## neutral Mg atom interacting with a neutral Nb atom in vacuum, different orbitals for different spins, lowest state found
scalar-relativistic MP2 results
remark: unlike r2SCAN's
net number of unpaired spins (1.4 Å apart): 1
net number of unpaired spins (1.6 Å apart): 1

## an isolated pair of neutral Ar and Ba atoms, lowest electronic state found, spin-unrestricted
scalar-relativistic CCSD(T) results
remark: unlike r2SCAN's
net number of unpaired spins (1 Å apart): 0.00
net number of unpaired spins (1.2 Å apart): 2
net number of unpaired spins (1.3 Å apart): 2
net number of unpaired spins (1.5 Å apart): 0.00

## neutral Ca atom interacting with a neutral Tc atom in vacuum, different orbitals for different spins, lowest state found
scalar-relativistic r2SCAN results
net number of unpaired spins (0.25 Å apart): 3
net number of unpaired spins (0.3 Å apart): 3
net number of unpaired spins (0.35 Å apart): 5
net number of unpaired spins (0.4 Å apart): 1
net number of unpaired spins (0.45 Å apart): 1
net number of unpaired spins (0.5 Å apart): 1

## neutral Ca atom interacting with a neutral Ag atom in vacuum, different orbitals for different spins, lowest state found
scalar-relativistic CCSD(T) results
remark: unlike r2SCAN's
net number of unpaired spins (0.6 Å apart): 1

## system of two uncharged Au atoms in free space, different orbitals for different spins, lowest state found
scalar-relativistic r2SCAN results
remark: spin-contaminated, so the true ground state's may differ
net number of unpaired spins (0.45 Å apart): 2
net number of unpaired spins (1.3 Å apart): 0.00

## an isolated pair of neutral Ne and Te atoms, lowest electronic state found, spin-unrestricted
scalar-relativistic r2SCAN results
net number of unpaired spins (0.2 Å apart): 2
net number of unpaired spins (0.25 Å apart): 2
net number of unpaired spins (0.3 Å apart): 2
net number of unpaired spins (0.35 Å apart): 0.00
net number of unpaired spins (0.4 Å apart): 0.00
net number of unpaired spins (0.45 Å apart): 0.00

## an isolated pair of neutral N and Rh atoms, lowest electronic state found, spin-unrestricted
scalar-relativistic r2SCAN results
net number of unpaired spins (0.15 Å apart): 2
net number of unpaired spins (0.2 Å apart): 2
net number of unpaired spins (0.25 Å apart): 2
net number of unpaired spins (0.3 Å apart): 2
net number of unpaired spins (0.35 Å apart): 2
net number of unpaired spins (0.4 Å apart): 2

## an isolated pair of neutral Rh and Cd atoms, lowest electronic state found, spin-unrestricted
scalar-relativistic Hartree-Fock results
remark: unlike r2SCAN's
net number of unpaired spins (0.35 Å apart): 5
net number of unpaired spins (0.45 Å apart): 7
net number of unpaired spins (1.1 Å apart): 5
net number of unpaired spins (2 Å apart): 3
net number of unpaired spins (2.2 Å apart): 3
net number of unpaired spins (2.4 Å apart): 3